Calculations on a neutral Sn monovacancy (site 2 of 2) in SnTiS₄ (space group P3m1) (36-atom cell) with vdW-DF-cx (remark: doubtful: the moment doesn't fit the electron count, so bands are partly filled on this k-mesh) yield a net μ_spin per cell of 0.732 μ_B and a maximum local spin moment of 0.098 μ_B.

With DFT-PBEsol, we obtain for O-site N (site 2 of 3) in Zn₃HgO₄ (space group Pmn2₁) (1 in 16) a net μ_spin per cell of 0.907 μ_B and a maximum local spin moment of 0.277 μ_B.

With DFT-r2SCAN, we obtain for Nb substituting for In (site 1 of 2) in monoclinic InVO4 (space group C2/m) (12.5% Nb) a net μ_spin per cell of 2 μ_B and a maximum local spin moment of 0.633 μ_B.

Calculations on Hg-site Mo in cinnabar-type HgSe (space group P3₂21) (1 in 12) with PBEsol+SOC (remark: doubtful: the moment doesn't fit the electron count, so bands are partly filled on this k-mesh) yield a net μ_spin per cell of 2.217 μ_B, a maximum local spin moment of 1.787 μ_B and a maximum on-site orbital magnetic moment (absolute value) of 0.034 μ_B.

Calculations on Rh substituting for Pd in L12 FePd3 (space group Pm-3m) (1 in 24) with HSE03 (remark: doubtful) yield a net μ_spin per cell of 38.03 μ_B.

With DFT (LDA), we obtain for a neutral Zr-on-vanadium antisite defect in VZrO₄F (space group C2/m) (28-atom cell) a net μ_spin per cell of 1 μ_B and a maximum local spin moment of 0.439 μ_B.

Calculations on Cr substituting for Cu (site 2 of 2) in Cu2ZnGeTe4 (space group I-4) (1 in 8) with DFT-r2SCAN (remark: doubtful: the moment doesn't fit the electron count, so bands are partly filled on this k-mesh) yield a net μ_spin per cell of 4.749 μ_B and a maximum local spin moment of 4.004 μ_B.

With mBEEF, we obtain for C-site Be (site 2 of 2) in Y₂C₃N₆ (space group C2/m) (1 in 9) (remark: doubtful) a net μ_spin per cell of 1.999 μ_B and a maximum local spin moment of 0.694 μ_B.

With vdW-DF, we obtain for the neutral Sn self-interstitial in Pt₂Sn₃S₁₀ (space group P3̄m1) (45-atom cell) (remark: doubtful) a net μ_spin per cell of 0.001 μ_B.

Calculations on O-site Cl in cubic FeBaO₃ (1 in 24) with HSE12s yield a net μ_spin per cell of 33.01 μ_B and a maximum local spin moment of 3.983 μ_B.

Calculations on Pd₃Co₇ (space group P6̄m2) with r²SCAN+rVV10 yield a net μ_spin per cell of 41.87 μ_B and a maximum local spin moment of 2.092 μ_B.

With HLE17, we obtain for Te-site Sb (site 3 of 4) in Cd₅MgSe₂Te₄ (space group P3m1) (1 in 12) (remark: doubtful: the moment doesn't fit the electron count, so bands are partly filled on this k-mesh) a net μ_spin per cell of 0.847 μ_B and a maximum local spin moment of 0.226 μ_B.

Calculations on the neutral As self-interstitial in VBaAsO₆ (space group P312) (27-atom cell) with DFT-PBEsol yield a net μ_spin per cell of 3 μ_B and a maximum local spin moment of 0.731 μ_B.

With DFT-r2SCAN, we obtain for Te substituting for Cl in SrH12O6Cl2 (space group P321) (1 in 4) a net μ_spin per cell of 1 μ_B and a maximum local spin moment of 0.400 μ_B.

With r²SCAN+D3(BJ)-ATM, we obtain for a neutral Cl monovacancy (site 1 of 3) in TiCl₃ (space group C2/c) (32-atom cell) a net μ_spin per cell of 9 μ_B and a maximum local spin moment of 1.186 μ_B.

Calculations on Cu-site Ir in delafossite InCuO₂ (1 in 13) with DFT-PBEsol (remark: doubtful: the moment doesn't fit the electron count, so bands are partly filled on this k-mesh) yield a net μ_spin per cell of 2.244 μ_B and a maximum local spin moment of 1.046 μ_B.

With DFT-HSE06, we obtain for Bi-site Zr in Bi₂CaO₄ (space group C2/m) (1 in 8) (remark: doubtful) a net μ_spin per cell of 0.000 μ_B and a maximum local spin moment of 0.000 μ_B.

With DFT-r2SCAN, we obtain for a neutral Fr monovacancy in Na₂FrP (space group Pmmn) (32-atom cell) a net μ_spin per cell of 1 μ_B and a maximum local spin moment of 0.141 μ_B.

Calculations on S-site P (site 1 of 6) in TiZrHfS₆ (space group P3m1) (1 in 24) with TPSS (remark: doubtful) yield a net μ_spin per cell of 0.331 μ_B and a maximum local spin moment of 0.050 μ_B.

Calculations on Si substituting for As in SrZrAs2O8 (space group C2/m) (1 in 6) with DFT-PBEsol yield a net μ_spin per cell of 1 μ_B and a maximum local spin moment of 0.385 μ_B.

Calculations on a neutral Cl monovacancy in Y₃O₄Cl (space group Cmcm) (32-atom cell) with r²SCAN+rVV10 yield a net μ_spin per cell of 1 μ_B and a maximum local spin moment of 0.018 μ_B.

With DFT-PBEsol, we obtain for S-site Sb (site 1 of 2) in a sheet of TiS₂I₂ (1 in 12) a net μ_spin per cell of 1 μ_B and a maximum local spin moment of 0.159 μ_B.

With DFT-PBEsol, we obtain for Br substituting for Cl in AmOCl (space group P4/nmm) (1 in 8) a net μ_spin per cell of 48 μ_B and a maximum local spin moment of 5.342 μ_B.

Calculations on a neutral H interstitial defect in CsCl₂ (space group I4/mmm) (30-atom cell) with DFT-PBEsol yield a net μ_spin per cell of 1 μ_B and a maximum local spin moment of 0.869 μ_B.